DFT results

With r2SCAN, we obtain for SnGa9In2 (P4/mmm) a mean Bader charge (In) of 0.19 e, a mean Bader charge (Ga) of -0.05 e and a mean Bader charge (Sn) of 0.03 e. Calculations on AlNi9Hf2 (P4/mmm) with r2SCAN yield a mean Bader charge (Hf) of 1.59 e, a mean Bader charge (Ni) of -0.57 e and a mean Bader charge (Al) of 1.98 e.